Simulation summary

According to r2SCAN molecular dynamics, the recoil ejection of B from the surface of free monolayer of h-BN (kick 50° from the outward normal at a random open azimuth to the B atom, which has 3 B-N bonds to the surface and is outermost, 4.06 nm² cell at 0 K, one trajectory after a recoil of 20.46 eV) has a kinetic energy of the B along the normal (at 4.53 fs) of 7.53 eV, a kinetic energy of the B along the normal (at 8.9 fs) of 5.70 eV, a kinetic energy of the B along the normal (at 15.17 fs) of 3.03 eV, a kinetic energy of the B along the normal (at 21.81 fs) of 2.19 eV, a kinetic energy of the B along the normal (at 32.14 fs) of 0.95 eV and a kinetic energy of the B along the normal (at 49.56 fs) of 0.22 eV.